Calculated properties

Q: What does HSE06 give for double perovskite TaLa$_{2}$LiO$_{6}$?
A: The average volume per atom is 13 A^3/atom.

Q: What does HSE06 give for SnGaCuS$_{4}$ in #82?
A: The average volume per atom is 22 A^3/atom.

Task: estimate the r2SCAN result for ReMn$_{15}$N$_{16}$ in #229.
Answer: average volume per atom 9 A^3/atom

Q: What does r2SCAN give for Nb$_{2}$HfCa$_{2}$RbCsO$_{10}$ in #26?
A: The average volume per atom is 15 A^3/atom.

Task: estimate the r2SCAN+rVV10 result for YNaGeS$_{3}$ in #11.
Answer: average volume per atom 23 A^3/atom

Q: What does r2SCAN give for Rh₃Ni₃LuAs₄ in P-6m2?
A: The average volume per atom is 14 A^3/atom.

Q: What does r2SCANh give for In$_{7}$HfV$_{7}$O$_{32}$C in #8?
A: The average volume per atom is 13 A^3/atom.

Task: estimate the r2SCAN result for W$_{5}$Mg$_{3}$Li$_{2}$N$_{10}$ in #160.
Answer: average volume per atom 10 A^3/atom